BaPtAu4 (Cmmm) by PET-OMat-S (machine-learned potential) → transverse wave speed c<sub>T</sub> in a polycrystalline solid 1.497 km s⁻¹, Debye temperature from elastic constants 178.4 K
cubic HfAuPtZn (F-43m) by HSE → transverse wave speed c<sub>T</sub> in a polycrystalline solid 1.048 km s⁻¹, Debye temperature from elastic constants 138.2 K
orthorhombic ordered Sn<sub>0.2</sub>Ge<sub>0.6</sub>Si<sub>0.2</sub> (Imm2) by GGA-PBEsol → transverse wave speed c<sub>T</sub> in a polycrystalline solid 2.838 km s⁻¹, Debye temperature from elastic constants 323.3 K
SnCdSeTe (P4mm) by LDA → transverse wave speed c<sub>T</sub> in a polycrystalline solid 1.806 km s⁻¹, Debye temperature from elastic constants 203.2 K
orthorhombic BeZnCd<sub>2</sub>SeTe<sub>3</sub> (Amm2) by MACE-MPA-0+D3(BJ) (machine-learned potential) → transverse wave speed c<sub>T</sub> in a polycrystalline solid 1.775 km s⁻¹, Debye temperature from elastic constants 195.0 K
tetragonal MnNi<sub>4</sub> (I4/m) by GGA-PBEsol → transverse wave speed c<sub>T</sub> in a polycrystalline solid 3.301 km s⁻¹, Debye temperature from elastic constants 496.6 K
orthorhombic Al<sub>2</sub>SSe<sub>2</sub> (Imm2) by GGA-PBEsol → transverse wave speed c<sub>T</sub> in a polycrystalline solid 2.426 km s⁻¹, Debye temperature from elastic constants 278.9 K
monoclinic Li<sub>2</sub>GaRhO<sub>4</sub> (P2/m) by HSE → transverse wave speed c<sub>T</sub> in a polycrystalline solid 3.553 km s⁻¹, Debye temperature from elastic constants 565.2 K
triclinic ordered Mg<sub>0.25</sub>Zn<sub>0.75</sub>SiAs<sub>2</sub> (P1) by PET-MAD-S 1.6 (machine-learned potential) → transverse wave speed c<sub>T</sub> in a polycrystalline solid 3.035 km s⁻¹, Debye temperature from elastic constants 357.7 K
monoclinic ordered CsNaMg<sub>0.5</sub>Zn<sub>0.5</sub>O<sub>2</sub> (C2) by GGA-PBEsol → transverse wave speed c<sub>T</sub> in a polycrystalline solid 2.106 km s⁻¹, Debye temperature from elastic constants 276.3 K
Sc2Au2CuAg (I4/mmm) by PET-MAD-S 1.6 (machine-learned potential) → transverse wave speed c<sub>T</sub> in a polycrystalline solid 2.011 km s⁻¹, Debye temperature from elastic constants 257.7 K
orthorhombic Li<sub>3</sub>IrO<sub>4</sub> (Cmmm) by GGA-PBEsol (remark: not the ground state) → transverse wave speed c<sub>T</sub> in a polycrystalline solid 2.831 km s⁻¹, Debye temperature from elastic constants 452.3 K
SrPbMgO2ICl (Cm) by GGA-PBEsol → transverse wave speed c<sub>T</sub> in a polycrystalline solid 1.779 km s⁻¹, Debye temperature from elastic constants 207.7 K
Mo3Ag (Cmmm) by r²SCAN → transverse wave speed c<sub>T</sub> in a polycrystalline solid 2.469 km s⁻¹, Debye temperature from elastic constants 328.3 K
rhombohedral ordered In<sub>0.6</sub>Ga<sub>0.2</sub>Al<sub>0.2</sub>P (R3m) by GGA-PBEsol → transverse wave speed c<sub>T</sub> in a polycrystalline solid 2.958 km s⁻¹, Debye temperature from elastic constants 343.6 K
orthorhombic ordered Al<sub>0.5</sub>Ga<sub>0.5</sub>N (Pmn2<sub>1</sub>) by r²SCAN → transverse wave speed c<sub>T</sub> in a polycrystalline solid 5.074 km s⁻¹, Debye temperature from elastic constants 756.3 K
rhombohedral ordered Zr<sub>1.5</sub>Ti<sub>0.5</sub>FeAl<sub>3</sub> (R3m) by EAM (force field) (remark: doubtful: it relaxed to a cell whose proportions differ from the given one's by over 8%) → transverse wave speed c<sub>T</sub> in a polycrystalline solid 2.951 km s⁻¹, Debye temperature from elastic constants 385.4 K
orthorhombic Mg<sub>3</sub>HfTi<sub>2</sub>Ir<sub>3</sub>Al<sub>3</sub> (Imm2) by PET-OMAD-S+D3(BJ) (machine-learned potential) → transverse wave speed c<sub>T</sub> in a polycrystalline solid 2.642 km s⁻¹, Debye temperature from elastic constants 358.1 K
Cd2Ge2AsP3 (C2) by PET-MAD-S 1.6 (machine-learned potential) → transverse wave speed c<sub>T</sub> in a polycrystalline solid 2.623 km s⁻¹, Debye temperature from elastic constants 305.8 K
CoGe4 (Ccce) by GGA-PBEsol → transverse wave speed c<sub>T</sub> in a polycrystalline solid 2.807 km s⁻¹, Debye temperature from elastic constants 369.3 K
orthorhombic Pd<sub>3</sub>Pt<sub>5</sub>Ag (Imm2) by EAM (force field) → transverse wave speed c<sub>T</sub> in a polycrystalline solid 1.905 km s⁻¹, Debye temperature from elastic constants 260.6 K
cubic ordered HgTe<sub>0.25</sub>S<sub>0.75</sub> (P-43m) by Stillinger-Weber (force field) → transverse wave speed c<sub>T</sub> in a polycrystalline solid 1.623 km s⁻¹, Debye temperature from elastic constants 180.9 K
monoclinic FrAu<sub>2</sub>CuS<sub>2</sub> (C2/m) by GGA-PBEsol → transverse wave speed c<sub>T</sub> in a polycrystalline solid 0.986 km s⁻¹, Debye temperature from elastic constants 106.8 K
monoclinic Zn<sub>2</sub>PCl<sub>2</sub> (C2/m) by GGA-PBEsol → transverse wave speed c<sub>T</sub> in a polycrystalline solid 2.169 km s⁻¹, Debye temperature from elastic constants 265.4 K
tetragonal ordered Y<sub>3</sub>Zn<sub>1.5</sub>Hg<sub>0.5</sub>In (I4mm) by PET-OMat-S (machine-learned potential) → transverse wave speed c<sub>T</sub> in a polycrystalline solid 2.083 km s⁻¹, Debye temperature from elastic constants 237.7 K
In2Al2PSb3 (Pmm2) by GGA-PBEsol → transverse wave speed c<sub>T</sub> in a polycrystalline solid 2.347 km s⁻¹, Debye temperature from elastic constants 252.7 K
orthorhombic ordered Cd<sub>0.5</sub>Hg<sub>0.25</sub>Zn<sub>0.25</sub>Te (Pmm2) by LDA → transverse wave speed c<sub>T</sub> in a polycrystalline solid 1.626 km s⁻¹, Debye temperature from elastic constants 171.2 K
tetragonal TaRu<sub>3</sub>AlZn (I4/mmm) by GGA-PBEsol → transverse wave speed c<sub>T</sub> in a polycrystalline solid 3.088 km s⁻¹, Debye temperature from elastic constants 425.9 K
orthorhombic CrWPt<sub>8</sub>Pd<sub>2</sub> (Fmmm) by MACE-MPA-0 (machine-learned potential) → transverse wave speed c<sub>T</sub> in a polycrystalline solid 2.199 km s⁻¹, Debye temperature from elastic constants 296.0 K
Y2NbVO8 (I-4m2) by PET-MAD-S 1.6 (machine-learned potential) → transverse wave speed c<sub>T</sub> in a polycrystalline solid 3.270 km s⁻¹, Debye temperature from elastic constants 454.0 K
triclinic ordered SbTeSe<sub>0.75</sub>S<sub>0.25</sub> (P1) by GGA-PBEsol → transverse wave speed c<sub>T</sub> in a polycrystalline solid 1.368 km s⁻¹, Debye temperature from elastic constants 147.8 K
rhombohedral CrPdFe<sub>3</sub>Ni (R3m) by PET-OMat-S (machine-learned potential) → transverse wave speed c<sub>T</sub> in a polycrystalline solid 3.109 km s⁻¹, Debye temperature from elastic constants 443.0 K